Computed values

orthorhombic In1 Mg1 Sc1 Se4 (space group Imma, no. 74)
functional: r2SCAN+rVV10
hydrogenic acceptor ionization energy EA: 83.2 meV
effective Bohr radius of a hydrogenic acceptor: 6.0 Å
hydrogenic donor ionization energy ED: 19.7 meV
orbit radius of a donor electron in the hydrogenic model: 26.0 Å
effective static dielectric constant seen by a point charge: 13.9

HfSnO4 (space group Cmmm)
functional: r2SCAN
hydrogenic acceptor ionization energy EA: 166.4 meV
effective Bohr radius of a hydrogenic acceptor: 2.9 Å
hydrogenic donor ionization energy ED: 23.6 meV
orbit radius of a donor electron in the hydrogenic model: 18.5 Å
effective static dielectric constant seen by a point charge: 16.4

rhombohedral Au3 S3 Sb1 (space group R3c, no. 161)
functional: r2SCAN
hydrogenic acceptor ionization energy EA: 65.6 meV
effective Bohr radius of a hydrogenic acceptor: 9.0 Å
hydrogenic donor ionization energy ED: 34.7 meV
orbit radius of a donor electron in the hydrogenic model: 16.8 Å
effective static dielectric constant seen by a point charge: 12.3